Computed values

* MgCdSeTe in Cc, (010) surface, 4.4 Å film: LDA E_vac − E_CBM 3.5 eV
* ZnHg3S4(010) in Cm, no. 8, 6.1 Å film: HSE06 E_vac − E_CBM 4.2 eV
* AgPdO2(100) in C2/m, no. 12, 11.5 Å film: PBEsol E_vac − E_CBM 4.2 eV
* NbVO5 in P4/nmm, (100) surface, 16.9 Å film: PBEsol+U E_vac − E_CBM 5.5 eV